{"formula": "wurtzite gallium(III) nitride", "case": "Ca(Ga)–Zn(Ga) center, charge -1, spin 1/2, about Cs symmetry, nucleus: Ga with 4 N at 1.92 to 1.94 Å, 1.92 Å from the atom with the most spin, mean of 2 alike", "xc": "DFT-HSE06", "⁶⁹Ga quadrupolar coupling constant C_Q [MHz]": 11.3, "EFG asymmetry parameter η": 0.84, "net unpaired spin inside the atomic Voronoi polyhedron [electrons]": -0.006, "s-projected spin magnetization within the atom's PAW sphere [electrons]": -0.006, "p-orbital spin population in the atom's PAW sphere [electrons]": -0.012, "integrated d spin density inside the atomic PAW sphere [electrons]": 0.009}
{"formula": "monoclinic gallia", "case": "Be(Ga)–Ti(Ga) center, charge +1, spin 1/2, on the Ga site with 4 O at a mean 1.84 Å and the Ga site with 6 O at a mean 2.00 Å, about Cs symmetry, nucleus: Ga with 4 O at 1.83 to 1.88 Å, 3.35 Å from the atom with the most spin, mean of 2 alike", "xc": "r2SCAN on HSE06 geometries", "⁶⁹Ga quadrupolar coupling constant C_Q [MHz]": 20.1, "net unpaired spin inside the atomic Voronoi polyhedron [electrons]": 0.000}